Simulation summary

Sn2S3Te (space group P-3m1), +1% biaxial strain in the (0001) plane, other dimensions held by DD-r2SCANH → theoretical energy gap 1.34 eV
NaAg3ZrS4 (space group P-43m) by MACE-MPA-0 (machine-learned potential) → atomic volume 26.1 Å3/atom
Sn4SSe3 (space group R-3m), -3.6% uniaxial strain along [1-100] by PBEsol → strain-induced change in total energy 5.861 meV/atom, uniaxial stress (tension positive) -2.012 GPa
LiAlS2 (space group No. 164) by PBEsol (remark: without LO-TO splitting) → maximum zone-center phonon frequency (no LO-TO splitting) 493 cm-1
Ag2CdGeTe4 (space group No. 121) by PET-OMAD-S (machine-learned potential) → formation energy -0.10 eV atom⁻¹
ordered CsMgAuSe1.5S0.5 (space group No. 8) by PBEsol → electron effective mass m* 0.38 m0
RbCs5P2 (space group P3m1) by r²SCAN → density ρ 3.712 g/cc, mean nearest-neighbour (NN) spacing 3.575 Å, cell length a 6.204 Å, cell length c 10.90 Å, first-shell ⟨d⟩ at the Cs site 3.929 Å
Y2ScAlO6 (space group No. 12) by r²SCAN → hole eff. mass (directional harmonic avg.) 1.084 m0, highest Gamma-point phonon wavenumber of the calculated cell 739.1 cm-1
TaPdS2 (space group No. 166) by SOGGA → formation energy -0.77 eV atom⁻¹
As2OSeS (space group No. 1), (010)-plane biaxial strain: -0.8% by r2SCAN+D3(BJ) → cell length a 4.328 Å, unit-cell edge length b 5.566 Å, cell length c 8.964 Å, density ρ 4.322 g/cc, mean nearest-neighbour (NN) spacing 2.114 Å, shortest bond length from As to its first coordination sphere 1.790 Å
Ga4P3N (space group No. 160) by r²SCAN → formation energy -0.36 eV atom⁻¹
ordered NdNiGe0.5Si0.5 (space group No. 187) by HSE06 → near-Fermi-level density of states (DOS, window half-width ≈ 0.2 eV) 0.516 states/eV per atom, spin polarization near the Fermi level -53.00 %, highest spin magnetic moment among all atomic sites 3.068 μ_B
Rh3Al (space group No. 139) by PBEsol → atomic volume 13.5 Å3/atom
Y6MoO12 (space group R-3), +3% uniaxial strain along [11-20], other dimensions held by r²SCAN (remark: without LO-TO splitting) → maximum zone-center phonon frequency (no LO-TO splitting) 747 cm-1
Sr2CuO3 (space group No. 71), -1% [001] uniaxial strain by PBEsol → near-Fermi-level density of states (DOS, window half-width ≈ 0.2 eV) 0.113 states/eV per atom, strain-induced change in total energy 0.853 meV/atom, uniaxial stress (tension positive) -1.955 GPa
Ga4SnSb2Te (space group No. 121), pressurized to 2 GPa by PBEsol → theoretical E_g (direct) 0.211 eV
PtCu3 (space group No. 221), +3% [110] uniaxial strain by r²SCAN → atomic volume 12.6 Å3/atom
TaPO5 (space group No. 129), pressurized to 20 GPa by HSE12s → theoretical E_g (direct) 6.370 eV
MgYNi2Bi2 (space group No. 164) by LDA → formation energy -0.30 eV atom⁻¹
Cs2ScO6Cl (space group No. 225) by LDA (remark: without LO-TO splitting) → maximum zone-center phonon frequency (no LO-TO splitting) 445 cm-1
In2ZnSiTe4 (space group No. 121) by SevenNet-0 (machine-learned potential) → formation energy -0.25 eV atom⁻¹
Ba2Rh2Al (space group No. 166) by HSE06 → formation energy -0.61 eV atom⁻¹
ordered BiSbSe0.5S0.5Te2 (space group No. 10) by rev-vdW-DF2 (remark: doubtful: the gap is so narrow that the bands may be crossed or inverted) → theoretical energy gap 0.11 eV
Ir3In (space group No. 221) by PET-MAD-S 1.6 (machine-learned potential) → formation energy 0.14 eV atom⁻¹